DFT results

Crystal & Symmetry & System & measured & Functional & Theoretical energy gap [eV] \\
\hline
thiogallate-type cadmium thioaluminate & - & start: r²SCAN & band gap 4.2 eV (tetragonal, approximate) & GW (G0W0@r2SCAN) & 4.60 \\
CuGeI3 & P-3m1 & - & - & DFT-HSE06 & 2.33 \\